At the DFT-PBE level, tetragonal PbHgS$_{2}$ [P4/mmm, No. 123] (remark: doubtful: it includes the strain energy of another functional's geometry) shows a mixing enthalpy with respect to Fm$\bar{3}$m PbS and Fm$\bar{3}$m HgS of 25.19 meV per atom. According to PET-OMat-S (machine-learned potential), cubic PbHg$_{3}$S$_{4}$ [Pm$\bar{3}$m, No. 221] (remark: doubtful: the cell and its end members may not have kept one structure) has a mixing enthalpy with respect to Fm$\bar{3}$m PbS and Fm$\bar{3}$m HgS of 23.30 meV per atom.